- amorphous InGaZnO4, O atom (bonded to 3 In and 1 Ga; to 2 In and 1 Ga without the defect; 3.28 Å from the defect) at interstitial H (charge -1; as a hydroxyl; nearest metals Ga at 2.4 Å, In at 2.5 Å, In at 2.7 Å, In at 2.9 Å and In at 3.1 Å): r2SCAN (remark: not checked against measurements; a learned potential made the glass; metals trap two of the electrons, and in HSE06 such forms are almost never as stable as charge +1; includes a lasting rearrangement of the glass; without the cell's charged background, about 0.2 eV higher per unit of positive charge; with the core hole its sign may differ) O 1s binding energy shift in the initial-state approximation, relative to the O mean in the pristine film 0.62 eV, initial-state O 1s core-level binding energy shift relative to the same atom in the defect-free structure 0.61 eV
- slab model of the orthorhombic Pca21 HfO2 (111) surface (free-standing, 8 cation layers), polar axis [001], H2O-covered surfaces (4 H2O/45 Å² each): r²SCAN+rVV10 (remark: not checked against measurements) relative energy of the parent bulk polymorph, referenced to bulk monoclinic P21/c 44.8 meV per cation
- β-SiC, Al on the Si site, -1 charge state, excluding phonon scattering by free carriers: HSE06 (partly with r²SCAN force constants) + T-matrix and Boltzmann transport (remark: the same calculation in r2SCAN missed its lab check on dopants that give free carriers; the defect's scattering is probably a little low) 300 K lattice thermal conductivity at a defect density of 1E17 cm-3 541 W/m·K, κL at 300 K with 1 × 10¹⁸ defects/cm³ 540 W/m·K, phonon contribution to the thermal conductivity at 300 K with 1 × 10¹⁹ defects per cm³ 530 W/m·K, lattice contribution to the thermal conductivity at 300 K with 1 × 10²⁰ defects per cm³ 463 W/m·K, κ_lat(300 K) at a defect concentration of 1×10²¹ cm⁻³ 301 W/m·K
- model SiOCH: methylated a-SiO2, 2.8 Si-CH3 nm⁻², 1.4 OH nm⁻², reaction O-H* + benzaldehyde → O-(benzaldehyde·H)*, surface cell area 1.45 nm²: optB88-vdW//r²SCAN+rVV10 (remark: r2SCAN+rVV10 missed its lab check on barriers; one patch of a glass that a learned potential made; the slab may have a lower form) ΔE‡ relative to the separated reactants 0.46 eV
- reaction Ru(C6H6)* → Ru(cyclo[CCHCHCHCHCH])* + H* on Al-terminated RuAl(100): r²SCAN+rVV10//rev-vdW-DF2 (remark: the same calculation in rev-vdW-DF2 missed its lab check) activation barrier relative to the adsorbed reactant 2.41 eV
- MeCHO adsorbed on Ru(0001), with a quarter layer of O in hcp hollows (2×2), molecular adsorption, coverage 0.99 nm⁻²: vdW-DF2 (remark: not checked against measurements) adsorption energy (negative if bound) -0.83 eV
- polar orthorhombic (Pca21) Hf0.5Zr0.5O2 with La on 12.5% of the cation sites and compensating vacancies on 3.12% of the O sites, (111) film at 0% biaxial strain, one quasi-random Hf14Zr14La4O62 cell: PBEsol (remark: not checked against measurements) mean static k value at fixed strain 28.4, out-of-plane static relative permittivity of the film, strain-clamped 27.5, direction-averaged optical permittivity 5.22, ε11^S (static, a = long axis) 24.4, constant-strain static dielectric constant, b-axis component 28.2, static dielectric tensor component ε33 at fixed strain, with 3 along the polar axis c 32.6
- SiCl2F on a tetragonal MoSi2(110) surface terminated by both Mo and Si atoms: r²SCAN+rVV10//rev-vdW-DF2 (remark: the same calculation in rev-vdW-DF2 missed its lab check) E_f (vs. HF(g), SiH4(g), HCl(g), H2(g)) -4.36 eV
- amorphous In-Ga-Zn oxide (In:Ga:Zn = 2:3:1), O atom (neighbours Ga at 1.87 Å (which has 4 O), Zn at 1.93 Å (4 O), Zn at 1.95 Å (4 O), In at 2.41 Å (5 O); 2.82 Å from the defect) at an O vacancy (charge +1; the missing O was bonded to 2 In, 1 Ga and 1 Zn; nearest metals In at 1.9 Å, Zn at 2.2 Å, In at 2.4 Å, Ga at 2.6 Å and Ga at 3.7 Å): HSE06 on r²SCAN geometries (remark: not checked against measurements; a learned potential made the glass; it may ionize in a larger cell; this form is never the stable one in HSE06) contact hyperfine parameter for O-17 -121 MHz, ¹⁷O HFC tensor principal value of least magnitude -110 MHz, intermediate-magnitude principal value of the ¹⁷O hyperfine tensor -111 MHz, principal value of A(¹⁷O) with the largest magnitude -143 MHz
- elementary step AlH(CH3)F* + * → AlH(CH3)* + F* on Al3Ta(110) with Al termination: rev-vdW-DF2 transition-state Al–F bond length for the bond being broken 2.77 angstrom, ν_imag of the transition state (magnitude, slab frozen) 99 1/cm, q_Bader(ads) at the TS -1.17 e, ZPE difference between transition state and initial state -0.03 eV
- ZnO (wurtzite), (0001) film, equibiaxial strain -1% (tensile positive): r²SCAN+rVV10 (remark: this method missed its lab check) optical dielectric constant normal to the c-axis 4.37, electronic contribution-only relative permittivity ε∞,33, 3 ∥ c 4.49
- Pt adatom on free-standing 1H-MoS2 monolayer with a MoS_3 vacancy cut from the upper face, one Mo removed with three of its S neighbours, at the top of the penetration barrier: r²SCAN+rVV10 E_def of the sheet 0.43 eV
- gas-phase ligand exchange Ti(N(CH3)2)3Cp + AlH3 → TiH(N(CH3)2)2Cp + AlH2(N(CH3)2): PW6B95-D3(BJ)//ωB97X-D3(BJ) (remark: not checked against measurements; the saddle lies below the separated products; part of the path wasn't followed, so the barrier may be higher) enthalpy of the singlet transition state relative to the separated reactants at 298 K -106.7 kJ/mol
- TiN(100) (clean surface), reaction MoO2Cl2 → MoO2Cl* + Cl* at a full inhibitor layer of trichloro(propyl)silane (bound by Si(nPr)Cl3 → SiC3H7Cl2* + Cl*; 1.7 per nm²), less one molecule per cell,, surface cell area 1.78 nm², p = 10 Pa: transition-state theory on rev-vdW-DF2//r²SCAN+rVV10 (remark: not checked against measurements; its electronic state is in doubt; the product can fall back, so it assumes a further step that takes 1 s; with estimated vibrations) log10(r_net / s⁻¹) per site at 250 °C, competing reactions neglected -8.3, log10(r_net / s⁻¹) per site at 400 °C, competing reactions neglected -6.2, log10(r_net / s⁻¹) per site at 550 °C, competing reactions neglected -4.9
- thermal ALD of CuAl2 on Al-terminated θ-CuAl2(001) from [Cu(Me-amd)]2, then AlH3(N(CH3)3), doses: 10 Pa for 2 s then 100 Pa for 10 s, with 5 s purges, Me-amd: N,N'-dimethylacetamidinate: a mean-field microkinetic model on RPBE//rev-vdW-DF2 (worse than guessing on published processes) (remark: this model missed its lab check; growth from the precursor alone may be false; the precursor already loosens a ligand as it lands; the model has no sink for the precursor's carbon, so any that stays limits growth; saturation is unsure, as dense layers rebuild the surface; the cycles deposit an excess of the co-reactant's metal, with solid AlN favoured; the co-reactant alone keeps depositing its own metal) net Al loading per cycle at T = 200 °C 250 atoms/nm², net Cu loading per cycle at T = 200 °C 0.0098 atoms/nm²
- bare Mo(110), In atom (in C2H6In; bonded to 2 C, and to 4 Mo of the surface) of the adsorbed product of the step InMe3 → InMe2* + Me*, coverage 0.89 per nm²: RPBE ΔSCF on r²SCAN+rVV10 geometries (remark: not checked against measurements; the product may have lower forms) core-level In 3d5/2 binding-energy shift (relative to In bonded to 3 C in gaseous InMe3, after adding the adsorbate-free surface's work function) -2.18 eV
- anatase (TiO2), Ce on the Ti site: HSE06 (remark: less sure for a partly filled d or f shell; a charge may not be stable; the carriers may be the host's own; the host's gap is unsure; not checked against measurements) transition level ε(4+/3+) measured from the VBM 0.27 eV, transition level ε(4+/3+) measured down from the CBM 3.41 eV
- amorphous oxide with a metal composition of In:Ga:Zn = 1:3:2, Zn atom (neighbours O at 1.98, 2.07 and 2.14 Å; H at 1.86 Å; nearest metal Ga at 2.50 Å; 1.41 Å from the defect) at an O vacancy holding one H (charge -1; as H on metal; the missing O was bonded to 1 In, 1 Ga and 2 Zn; nearest metals Zn at 1.4 Å, Ga at 1.6 Å, Zn at 2.3 Å, In at 2.4 Å and Ga at 3.4 Å): LAK ΔSCF on r²SCAN geometries (remark: not checked against measurements; a learned potential made the glass; it may ionize in a larger cell; metals trap two of the electrons, and in HSE06 such forms are almost never as stable as charge +1; without the cell's charged background, about 0.2 eV higher per unit of positive charge) Zn 2p core-level binding energy shift relative to the Zn average in the defect-free film -0.45 eV
- InAs (F-43m) with a substitutional beryllium concentration of 1.1×10²¹ cm⁻³ (6.25% of the indium sublattice), neutral dopant superlattice, r2SCAN+rVV10 cell parameters of the undoped host: r2SCAN (remark: the same calculation in HSE06 missed its lab check) Δm*_opt/m*_opt due to SOC (undoped host, rigid bands, same p) 20 %
- wurtzite AlN [P63mc], Co on Al's site: DD-RSH-CAM (remark: this method missed its lab check on levels) E_ZPL (electron capture, initial charge 0) 3.89 eV, relaxation energy for electron capture in charge state 0 0.77 eV, mean phonon energy ħω for electron capture at q = 0 91 meV, lower-bound estimate of the Huang–Rhys parameter S for electron trapping in charge state 0 8.5, classical barrier for electron capture by multiphonon emission at a center of charge 0 3.15 eV, vertical emission energy for radiative electron capture by the 0 state 3.12 eV
- amorphous oxide with a metal composition of In:Ga:Zn = 2:1:2, O atom (bonded to 1 In, 1 Ga and 1 Zn; 3.68 Å from the defect) at an O vacancy (charge +2; the missing O was bonded to 2 In, 1 Ga and 1 Zn; nearest metals Zn at 2.0 Å, Ga at 2.4 Å, In at 2.4 Å, In at 2.4 Å and Zn at 3.2 Å): LAK on r²SCAN geometries (remark: such values missed their lab check; a learned potential made the glass; includes a lasting rearrangement of the glass) NQCC C_Q for ¹⁷O 2.58 MHz
- the reaction Ni(iPr-dad)2* → Ni(CH3CH(CH3)NCHCHNC(CH3)CH3)(iPr-dad)* + H* on Al/Ni-terminated NiAl(110) precovered with 12.2 Al per nm², 1.64 nm² cell, iPr-dad: 1,4-diisopropyl-1,4-diazabutadiene: r²SCAN+rVV10//rev-vdW-DF2 (remark: the same calculation in rev-vdW-DF2 missed its lab check on clean surfaces' barriers) activation barrier relative to the adsorbed reactant 0.35 eV, transition-state energy relative to the gas-phase reactant -0.89 eV
- reactant complex of the gas-phase reaction CH3C(O)OH + SiH(OSiH3)3 → H2 + Si(OSiH3)3(OC(O)(CH3)), singlet; second reactant: a molecular model of a hydride; surface modeled: silica: PW6B95-D3(BJ)//ωB97X-D3(BJ) (remark: not checked against measurements) enthalpy relative to the separated reactants at 298 K -28.0 kJ/mol
- Si0.5Ge0.5(100)-(2×1) slab with one H adsorbed on each atom of the surface dimers, reaction BuSH → SBu* + H* (by S-H scission, opening one of the surface's Si-Ge bonds; BuSH = butanethiol), surface cell area 1.22 nm²: rev-vdW-DF2//r²SCAN+rVV10 (remark: r2SCAN+rVV10 missed its lab check on barriers; a higher saddle may lie on the way; one random arrangement of the alloy; the saddle covers only part of the step) activation barrier from the adsorbed state 1.02 eV, ΔE‡ relative to the separated reactants 0.64 eV
- reaction Ir(acac)(CO)2* → Ir(acac)(CO)* + CO* on Ir(111) precovered with 7.4 O per nm², 1.61 nm² cell, acac: acetylacetonate: optB88-vdW//rev-vdW-DF2 (remark: the same calculation in rev-vdW-DF2 missed its lab check on clean surfaces' barriers) transition-state energy relative to the gas-phase reactant -1.35 eV, coverage-induced shift of the transition-state energy from its clean-surface value, both relative to the gas phase 1.21 eV
- beta-Si3N4, C on the Si site, charge -3, spin 1/2, about C1 symmetry, nucleus: N with 3 Si at 1.66 to 1.89 Å, 2.51 Å from the atom with the most spin: r²SCAN on HSE06 geometries (remark: this charge is never the stable one) quadrupolar coupling constant CQ for nitrogen-14 -2.00 MHz, ∫(ρ↑ − ρ↓) dV over the atom's Voronoi cell 0.035 electrons
- NH2⁻ + BH(NH2) fragmentation channel in DEA to gaseous BH(NH2)2: CCSD(T)//ωB97X-D3(BJ) (remark: not checked against measurements) thermochemical onset at 0 K 4.75 eV
- amorphous In-Ga-Zn oxide (In:Ga:Zn = 2:1:1), Zn atom (bonded to 4 O; 2.77 Å from the defect) at interstitial H (charge +1; as a hydroxyl; nearest metals Ga at 2.3 Å, Zn at 2.5 Å, In at 2.7 Å, Ga at 2.7 Å and Zn at 2.8 Å): HSE06 on r²SCAN geometries (remark: such values missed their lab check; a learned potential made the glass) C_Q (e²qQ/h) of ⁶⁷Zn -31.3 MHz
- MgO [Fm-3m], P on O's site, charge +1, spin 1, about D3d symmetry: PBEsol on HSE06 geometries total spin population on the Mg atoms 0.25 electrons, total spin population on the O atoms 0.71 electrons, total spin population on the P atoms 1.04 electrons
- Yb-doped polar orthorhombic Hf0.5Zr0.5O2 (Pca2₁) with Yb on 18.8% of cation sites and charge-compensating vacancies on 4.69% of O sites, fully relaxed Hf13Zr13Yb6O61 supercell, one special quasi-random structure: HSE06 on r²SCAN+rVV10 geometries (remark: not checked against measurements; the polar phase is strongly distorted; 4f levels left out) theoretical Eg (counting any defect levels) 4.89 eV
- indium zinc oxide (amorphous, 1 In per 2 Zn), O atom (bonded to 1 In and 3 Zn; 2.71 Å from the defect) at interstitial H (charge -1; as a hydroxyl; nearest metals Zn at 2.5 Å, Zn at 2.5 Å, In at 2.5 Å, Zn at 2.6 Å and Zn at 2.8 Å): r2SCAN (remark: not checked against measurements; a learned potential made the glass; metals trap two of the electrons, and in HSE06 such forms are almost never as stable as charge +1; without the cell's charged background, about 0.2 eV higher per unit of positive charge; with the core hole its sign may differ) O 1s binding energy shift in the initial-state approximation, relative to the O mean in the pristine film 0.17 eV, initial-state O 1s core-level binding energy shift relative to the same atom in the defect-free structure -0.06 eV
- initially bare Cu(111), after adsorbing 1.5 I per nm², removal of one surface atom as Cu(g), 0.66 nm² cell: rev-vdW-DF2//r²SCAN+rVV10 (remark: not checked against measurements; an upper bound) minimum removal energy over the sites sampled, any ligands coming from the surface 4.07 eV